At the r2SCAN+SOC level, ordered Mg0.5Hg0.5SiAs2 [I-4, No. 82] (remark: The undoped crystal's own electrons and holes change the coefficient by 10 μV/K or more up to 10¹⁸ per cm³ at 900 K, and the second set's often at heavier doping and lower temperature too. Those values hang on the gap, and on giving electrons and holes the same relaxation time. r2SCAN usually makes a gap too narrow. HSE06 gives these bands a gap of 1.46 eV) shows a undoped carriers of each sign (600 K) of 4.2e+14 per cm³ and a undoped carriers of each sign (900 K) of 4.3e+16 per cm³.

According to r2SCAN+SOC, VFeRuAl [F-43m, No. 216] (remark: The undoped crystal's own electrons and holes change the coefficient by 10 μV/K or more up to 10²⁰ per cm³ at 300 K, up to 10²¹ at 600 K and up to 10²¹ at 900 K, and the second set's often at heavier doping and lower temperature too. Those values, of which some even have their sign reversed, hang on the overlap, and on giving electrons and holes the same relaxation time. HSE06 gives these bands a gap of 0.71 eV) has a undoped carriers of each sign (300 K) of 1.7e+20 per cm³, a undoped carriers of each sign (600 K) of 2.3e+20 per cm³ and a undoped carriers of each sign (900 K) of 3.3e+20 per cm³.

At the HSE06+SOC level, monoclinic GeAs [C2/m] shows a undoped carriers of each sign (600 K) of 4.2e+15 per cm³ and a undoped carriers of each sign (900 K) of 2.2e+17 per cm³.

According to HSE06+SOC, SrCuP [P63/mmc, No. 194] has a undoped carriers of each sign (300 K) of 2.1e+16 per cm³, a undoped carriers of each sign (600 K) of 1.9e+18 per cm³ and a undoped carriers of each sign (900 K) of 1.1e+19 per cm³.

According to r2SCAN+SOC, BaTaSe3 [P63/mmc] (remark: The undoped crystal's own electrons and holes change the coefficient by 10 μV/K or more up to 10²¹ per cm³ at 300 K, up to 10²¹ at 600 K and up to 10²¹ at 900 K, and the second set's often at heavier doping and lower temperature too. Those values, of which some even have their sign reversed, hang on the overlap, and on giving electrons and holes the same relaxation time. r2SCAN can close a real gap) has a undoped carriers of each sign (300 K) of 7.6e+20 per cm³, a undoped carriers of each sign (600 K) of 8e+20 per cm³ and a undoped carriers of each sign (900 K) of 8.7e+20 per cm³.

At the HSE06+SOC level, beta-SrSi2 [I41/amd, No. 141] shows a undoped carriers of each sign (300 K) of 1.7e+21 per cm³, a undoped carriers of each sign (600 K) of 1.8e+21 per cm³ and a undoped carriers of each sign (900 K) of 1.8e+21 per cm³.

According to HSE06+SOC, AgCuZnGeTe4 [I-4] has a undoped carriers of each sign (300 K) of 1.8e+17 per cm³, a undoped carriers of each sign (600 K) of 3.4e+18 per cm³ and a undoped carriers of each sign (900 K) of 1.3e+19 per cm³.

According to r2SCAN+SOC, half-Heusler YAuPb (remark: The undoped crystal's own electrons and holes change the coefficient by 10 μV/K or more up to 10²⁰ per cm³ at 300 K, up to 10²⁰ at 600 K and up to 10²⁰ at 900 K, and the second set's often at heavier doping and lower temperature too. Those values, of which some even have their sign reversed, hang on the overlap, and on giving electrons and holes the same relaxation time. r2SCAN can close a real gap. HSE06 gives these bands no gap) has a undoped carriers of each sign (300 K) of 6.7e+19 per cm³, a undoped carriers of each sign (600 K) of 1e+20 per cm³ and a undoped carriers of each sign (900 K) of 1.5e+20 per cm³.